DFT results

| Formula | Space group | System | Method | Remark | CBM effective mass [m_0] |
|---|---|---|---|---|---|
| BaSc2HfO6 | P4/mmm | on the lattice of BaAl2HfO6 | r²SCAN | - | 0.51 |
| 2H-ScCuO2 | P63/mmc | at 3 GPa | PBE+SOC | - | 1.08 |
| manganese(II) chloride | C2/m, no. 12 | - | r²SCAN | doubtful | 1.84 |
| MgZn4O5 | I-4m2, no. 119 | -3% (100) biaxial strain | GGA-PBE | - | 0.19 |
| W3MoSe5Te3 | Pm, no. 6 | shear strain of +5.4% between the [010] and [001] directions | PBE+D3(BJ) | doubtful | 0.52 |
| LuGaO3 | C2/m, no. 12 | - | r²SCAN | - | 0.36 |
| Ga5AlN6 | R3 | -1% uniaxial strain along [0001] | r²SCAN | - | 0.21 |
| Sc3Ga2AlN6 | Cm, no. 8 | +1.6% (100) biaxial strain | AM05 | - | 0.31 |
| W4Se7Te | P3m1, no. 156 | -1.5% (0001) biaxial strain | GFN1-xTB (tight binding) | - | 0.49 |
| Pb2BiTaO6 | Fm-3m, no. 225 | - | PW91 | - | 0.33 |
| In2GaAlO6 | P-6m2, no. 187 | - | PBE+D3 | - | 0.22 |
| Ga3AlP4 | Cm, no. 8 | +3% (001) biaxial strain | MS2 | - | 0.29 |
| Ge3N2O3 | Cmc21, no. 36 | - | r²SCAN | - | 0.23 |
| zirconium titanate | C2/m, no. 12 | -1.5% biaxial strain in (001), no Poisson relaxation | GGA-PBEsol | - | 0.71 |
| WMoS4 | Pm | +1.5% biaxial strain in the (001) plane | rev-vdW-DF2 | - | 0.57 |
| InGaN2 | Cm, no. 8 | - | GLLB-SC | - | 0.09 |
| SnGe4Se3Te2 | R3m, no. 160 | - | GGA-PBEsol | doubtful: the gap is so narrow that the bands may be inverted | 0.14 |
| HfZr3O8 | P-4m2, no. 115 | -0.8% (001) biaxial strain | GGA-PBE | - | 0.91 |
| Sr2BiNbO6 | I4/m, no. 87 | - | GGA-PBEsol | - | 0.57 |
| Ga2AlN3 | P63mc, no. 186 | -1% (10-10) biaxial strain | GGA-PBEsol | - | 0.22 |
| Ga4SeS3 | P3m1 | - | GGA-PBEsol | doubtful | 0.17 |
| Sr3HfZr2O9 | P4/mmm, no. 123 | ε = +2% along [001], all other strain components zero | rev-vdW-DF2 | - | 0.50 |
| Ga3AlO6 | Cm, no. 8 | under an applied pressure of 4 GPa | optB88-vdW | - | 0.27 |
| InAlP2 | P-4m2 | - | GGA-PBE | - | 0.15 |